Simulation summary

formula	symmetry	system	functional	result
ordered MgBeS1.5Te0.5	Pmmm, orthorhombic	-	PET-OMat-S (machine-learned potential)	formation energy from the elements -0.7 eV atom⁻¹
TaW5Mo	Fmm2	-	EAM (force field)	volume 16 Å^3/atom
CoPt2Mo	Cmcm, orthorhombic	-	MN15-L	net spin moment 0.4 μB/atom
MoCuSe4	P1, triclinic	P1 site ordering, fraction of unlike pairs = 50%	DFT (PBEsol)	formation energy from the elements -0.2 eV atom⁻¹